Simulation summary

Within DFT (PBEsol), an isolated Ru adatom on Cu(100) with 25% Mg in the top layer (remark: the same calculation in r2SCAN+rVV10 missed its lab check on metal adatoms; the adatom is metastable, as it's lower once it enters or rearranges the surface; the added element's arrangement is assumed) is found to have an adsorption energy from the free atom (negative if bound) of -4.559 eV.